Computed values

CH3OH on the (110) surface of molybdenum precovered with 4.5 N(CH3)2 species per nm² (1.12 nm² cell) was studied in rev-vdW-DF2 (remark: this method missed its lab check on clean surfaces), where its adsorption energy (negative if bound) equals -0.30 eV.
Within r2SCAN+rVV10//rev-vdW-DF2, N2O on Ru(0001) in the presence of preadsorbed acac (2.5 ligands/nm²) (1.59 nm² cell, acac: acetylacetonate) (remark: the same calculation in rev-vdW-DF2 missed its lab check on clean surfaces) is found to have an adsorption energy (negative if bound) of -1.66 eV.
incoming I atom adsorbed on Ir(111) with 2.9 CH2CHCH2 per nm² already on the surface (1.03 nm² cell) was studied in optB88-vdW//rev-vdW-DF2 (remark: the same calculation in rev-vdW-DF2 missed its lab check on clean surfaces), where its adsorption energy (negative if bound) equals -2.77 eV and its change in adsorption energy from the clean surface (positive if weaker) equals 0.25 eV.